{"compound": "In3Ga2P4As", "space_group": "Imm2", "method": "GGA-PBEsol", "lowest zone-center optical phonon frequency (negative if imaginary) [cm^-1]": 49.96}
{"compound": "ZrO2", "space_group": "Pca21", "system": "(100) surface, 7.9 Å film", "experimental value": "ZrO2 (phase not stated): electron affinity = 2.4 eV", "method": "GGA-PBE", "CBM depth below vacuum [eV]": 3.87}
{"compound": "Fe2O3", "space_group": "R-3c, rhombohedral", "system": "(0001) facet, 6.6 Å thick layer", "method": "GGA-PBEsol", "extent of the slab's atomic coordinates along the surface normal [Å]": 5.149}
{"compound": "PtPdTe4", "space_group": "P2/m, monoclinic", "system": "point defect Pt_i⁰, 24-atom simulation cell", "method": "GGA-PBEsol", "D(E) averaged from about 0.4 eV below to about 0.4 eV above EF [states/eV per atom]": 0.449}
{"compound": "ordered Mg0.5Zn0.5O", "space_group": "P4/mmm, tetragonal", "method": "GGA-PBE", "mean atomic volume [Å^3/atom]": 9.9}
{"compound": "AuSn4", "system": "(001) film, about 10 Å thick, with Sb for the outermost Sn", "method": "GGA-PBE", "D(E) averaged from about 0.2 eV below to about 0.2 eV above EF [states/eV per atom]": 0.366}
{"compound": "MgHgS2", "space_group": "R3m", "system": "under +1.5% of biaxial strain in the (0001) plane ({111} on the underlying cubic axes)", "method": "HSE06@PBE", "theoretical largest spacing between adjacent energy levels near the Fermi level [eV]": 1.639, "theoretical HOMO-LUMO energy gap ΔEHL [eV]": 1.639}
{"compound": "LaAlO3", "space_group": "I4/mcm, tetragonal", "system": "point defect v_Al⁰, 40-atom simulation cell, with respect to the elemental phases", "method": "RPBE", "remark": "doubtful: it includes the strain energy of another functional's geometry", "E_f [eV]": 11.44}